We ran LAK on r2SCAN geometries on a Zn atom (bonded to 4 O; to 5 O without the defect; 3.72 Å from the defect) at interstitial H (charge -1; as a hydroxyl; nearest metals Ga at 2.4 Å, Zn at 2.5 Å, In at 3.1 Å, Ga at 3.4 Å and Zn at 3.6 Å) in InGaZnO$_{4}$ (amorphous, low density, 5.53 g/cm³) (remark: such values missed their lab check; a learned potential made the glass; metals trap two of the electrons, and in HSE06 such forms are almost never as stable as charge +1; includes a lasting rearrangement of the glass; the sign means little, as η is near 1) and found that its ⁶⁷Zn C_Q is -21.1 MHz.
We ran HSE06 on r2SCAN geometries on a Zn atom (bonded to 4 O; 3.79 Å from the defect) at interstitial H (charge -1; as a hydroxyl; nearest metals Zn at 2.5 Å, Zn at 2.6 Å, Ga at 2.9 Å, In at 3.4 Å and Ga at 3.5 Å) in amorphous In-Ga-Zn oxide (In:Ga:Zn = 1:1:2) (remark: such values missed their lab check; a learned potential made the glass; metals trap two of the electrons, and in HSE06 such forms are almost never as stable as charge +1) and found that its ⁶⁷Zn C_Q is -24.9 MHz.